Simulation summary

PBE0-D3(BJ)//ωB97X-D3(BJ) predicts that gaseous AlMe(OH2) (name: aqua(methyl)aluminium) (remark: not checked against measurements) has an ionisation energy (vertical) of 6.74 eV and a first adiabatic ionization energy of 6.41 eV.

r2SCAN predicts that an In atom (bonded to 5 O; 2.57 Å from the defect) at an O vacancy holding one H (charge -1; as H on metal; the missing O was bonded to 3 In and 1 Ga; nearest metals Ga at 1.7 Å, In at 2.4 Å, In at 2.6 Å, In at 2.9 Å and In at 3.4 Å) in a-In–Ga–Zn–O with cation ratio In:Ga:Zn = 3:1:1 (remark: not checked against measurements; a learned potential made the glass; it may ionize in a larger cell; metals trap two of the electrons, and in HSE06 such forms are almost never as stable as charge +1; includes a lasting rearrangement of the glass; without the cell's charged background, about 0.2 eV higher per unit of positive charge; with the core hole its sign may differ) has an In 1s binding energy shift without final-state effects, relative to the In average in the defect-free film of 0.49 eV and an initial-state ΔBE(In 1s) vs. the same atom without the defect of -0.01 eV.

PBEsol gives Au_i diffusion in Ge-I (path: the lowest for long-range travel, charge +1) (remark: an unconfirmed saddle; the same calculation in r2SCAN missed its lab check) an isotropic part of the saddle-point elastic dipole tensor relative to the orientation-averaged ground state (positive for expansion) of -1.2 eV.

CCSD(T)//PBE0-D3(BJ) gives the gas-phase reaction [BH2F]2 → 2 BH2F (remark: not checked against measurements) a dissociation enthalpy at 298 K of 54.8 kJ/mol.

r²SCAN+rVV10 gives a C atom (in C5HF6O2; bonded to H and 2 C) of reacted hexafluoroacetylacetone (enol) (split into C5HF6O2 (on Hf) and H (on O)) on pristine (-111) facet of m-HfO2 (coverage 0.76 per nm²) (remark: other products may be lower) a carbon–hydrogen bond length of 1.08 Å, a smallest bond length d(C–C) of 1.38 Å, a longest C–C bond length of 1.41 Å and a vertical offset Δz from the highest non-H atom of the pre-adsorption surface of 2.3 Å.

HSE06 on r²SCAN+rVV10 cells predicts that GeS2 in the amorphous state (remark: a learned potential made the glass) has a calculated Eg (tail states included) of 2.33 eV.

PBE0-D3(BJ) predicts that gaseous [Li(OtBu)]2 has a dipole moment μ of 0.14 D, an energy of the highest-lying occupied molecular orbital of -6.25 eV, a calculated ε_LUMO − ε_HOMO of 5.66 eV, a ZPE of 664.6 kJ/mol, a S°_298 of 533 J/(mol K) and a calculated harmonic wavenumber of the strongest IR absorption band of 1253 cm-1.

r²SCAN+rVV10//rev-vdW-DF2 gives CH2CHCH(a) → CHCHCH(a) + H(a) on the Al-terminated (100) face of RuAl (remark: not checked against measurements) a ΔrE for separately adsorbed species of 0.24 eV.

DD-r²SCAN predicts that the Se_Si defect in diamond cubic Si (net spin 1 μB at charge +1 and 0 μB at charge 0) has a ΔQ in the one-dimensional configuration coordinate diagram (+1/0) of 0.34 amu^½ Å and a maximum displacement of any atom between the q = +1 and q = 0 geometries of 0.02 Å.

r²SCAN+rVV10//rev-vdW-DF2 gives SiI2N(C(CH3)(NCH3))(CH3)* + I* formation from SiI3N(C(CH3)(NCH3))(CH3)* on (100)-oriented, nickel-terminated δ-Ni2Si (axes chosen so that b < a < c) (remark: not checked against measurements; a lower, chelated state may have been missed) a ΔrE for separately adsorbed species of -2.33 eV.

harmonic transition-state theory on r²SCAN+rVV10//rev-vdW-DF2 predicts that Mo(NH3)Cl* decomposition to Mo(NH3)* + Cl* over Mo/N-terminated β-Mo2N(001) (remark: the same calculation in rev-vdW-DF2 missed its lab check on barriers) has a 200 °C forward rate constant, log10(k/s⁻¹) of 9.9, a 300 °C forward rate constant, log10(k/s⁻¹) of 10.4, a 400 °C forward rate constant, log10(k/s⁻¹) of 10.7 and a log10 kb (s⁻¹ per site, unit coverages) at 300 °C of 12.4.

optB88-vdW//rev-vdW-DF2 predicts that CH3 surface species on a NbSi2(10-12) slab with silicon termination (remark: the same calculation in rev-vdW-DF2 missed its lab check) has an adsorption energy (negative values indicate binding) of -2.48 eV and a formation energy with CH4(g) and H2(g) as reference states of -0.07 eV.

r2SCAN gives an In atom (bonded to 6 O; 3.66 Å from the defect) at interstitial H (charge -1; as H on metal; nearest metals In at 1.8 Å, In at 2.0 Å, Ga at 3.3 Å, Ga at 3.4 Å and Ga at 3.5 Å) in amorphous In-Ga mixed oxide with a molar In-to-Ga ratio of 3:1 (remark: such values missed their lab check, which had only other elements; a learned potential made the glass; usually not the lowest form at this charge; includes a lasting rearrangement of the glass) a ¹¹⁵In NMR quadrupolar coupling parameter C_Q of 189 MHz and a quadrupolar asymmetry of 0.70.

r2SCAN predicts that a Ga atom (neighbours O at 1.83, 1.84, 1.85 and 1.87 Å; nearest metal Zn at 3.07 Å) in amorphous In-Ga-Zn oxide (In:Ga:Zn = 2:1:2) (defect-free, quenched sample 3) (remark: not checked against measurements; a learned potential made the glass) has a Ga 1s binding energy shift without final-state effects, relative to the Ga average in the defect-free film of -0.02 eV.

rev-vdW-DF2//r²SCAN+rVV10 gives the reaction Mo(NMe2)4 → C8H23MoN4* + H* (by C-H scission; Mo(NMe2)4 = tetrakis(dimethylamido)molybdenum) at a full inhibitor layer of bis(dimethylamino)dimethylsilane (bound by SiMe2(NMe2)2 → SiC6H17N2* + ½ H2; 2.0 per nm²) on bare Mo(110) (1.54 nm² cell) (remark: not checked against measurements; a product has no bond to the surface, and might desorb; the inhibitors move aside, over an unknown barrier) a reaction energy with the products still adsorbed, referenced to the separated reactants of 0.22 eV.

harmonic transition-state theory on rev-vdW-DF2 gives the surface reaction SiCl3N(C(CH3)(NCH(CH3)2))(CH(CH3)2)(ads) → SiCl2N(C(CH3)(NCH(CH3)2))(CH(CH3)2)(ads) + Cl(ads) on NiSi2(111) (Si termination) (remark: this method missed its lab check on barriers; the saddle is mainly another motion than the bond's breaking) a log10 kb (s⁻¹ per site, unit coverages) at 300 °C of -3.9 and a log10 γ at 300 °C, γ = reaction probability per gas-surface collision of -9.9.

r²SCAN + T-matrix and Boltzmann transport predicts that F on As's site in zinc-blende InAs (F-43m) (charge +2, F relaxed off the site, no free-carrier scattering, 1e20 defects/cm³) (remark: this method missed its lab check on dopants that give free carriers; the defect's scattering is probably a little low; the host's gap nearly or wholly closes in this functional; rough, as a distortion around the defect is nearly unstable) has a lattice thermal conductivity reduction at 300 K of 68 % and a defect-induced thermal resistivity at 300 K of 86 m K/kW.

DD-r²SCAN predicts that the H_i–Va_C pair in diamond (C) (in its lowest form at each charge) has a lowest principal value of the force dipole tensor at defect charge q = 0 (positive when it dilates the crystal) of 2.7 eV, an intermediate principal elastic dipole component, charge 0 (sign convention: positive = expansive) of 8.1 eV and an elastic dipole tensor, max. principal value (q = 0, > 0 for expansion) of 11.5 eV.

r²SCAN on HSE06 geometries predicts that a vacancy of Si in α-quartz SiO2 (P3221) (charge -3, spin 1/2, about C1 symmetry) (remark: HSE06, which gave the structure, may spread the hole too far) has a total spin population on the O atoms of 0.99 electrons and a total spin population on the Si atoms of 0.01 electrons.

PBEsol gives brookite-phase TiO2 with 2 aluminum substituted for titanium and 1 oxygen vacancy for every 8 formula units (lowest arrangement found, stress-free) (remark: the same calculation in r2SCAN+rVV10 missed its lab check; a lower form of the rutile cell exists; a lower form of the brookite cell exists; these methods wrongly put other TiO2 phases below rutile; the brookite cell's phonons weren't tested) an E − E_rutile of -44.0 meV per formula unit.

ωB97M-V//PBE0-D3(BJ) predicts that the gas-phase reaction SnMe3(OCH2CF3) → SnMe3 + OCH2CF3 (remark: not checked against measurements) has a reaction enthalpy for bond cleavage at 298 K of 364.6 kJ/mol, a Gibbs free energy of reaction at 298 K and 1 bar of 310 kJ/mol, a Gibbs free energy of reaction at 500 K and 1 bar of 270 kJ/mol and a Gibbs free energy of reaction at 700 K and 1 bar of 230 kJ/mol.

B2GP-PLYP-D3(BJ)//ωB97X-D3(BJ) gives dissociative ionization of gaseous SiCl2 into SiCl + Cl⁺ + 2 e⁻ by electron impact (remark: not checked against measurements) a minimum energy thermochemically required for the reaction at 0 K of 17.27 eV.

r2SCAN gives Cu on Ga's site at the Ga core of the 90° Shockley partial in GaAs (F-43m) (Burgers vector 1/6⟨112⟩, line along ⟨110⟩, glide plane (111), core structure: glide set, with the double-period reconstruction, one defect per 16.0 Å of line) (remark: this method missed its lab check in Si) a binding energy to the dislocation (positive = attractive) for a mid-gap Fermi level, charge state 0 at the core and -2 in the bulk of 0.71 eV, a binding energy to the dislocation in charge state +1 (positive = attractive) of 1.43 eV, a binding energy to the dislocation in charge state 0 (positive = attractive) of 1.14 eV and a binding energy to the dislocation in charge state -2 (positive = attractive) of -0.15 eV.

HSE06 predicts that a Si dangling bond (backed by two Si and one O) near the interface of Al2O3 on Si(001) (0.6 Å into the Si from interface 1, the upper (001) face of Si against Al2O3, total charge 0, reaction: Si• + NH3 → Si-NH2 + H) (remark: one path at one site in one model; the bonds that change differ from those named; the released atom ends up bonded, not free; not checked against measurements) has an activation energy for the reverse reaction, Ea,r of 0.26 eV.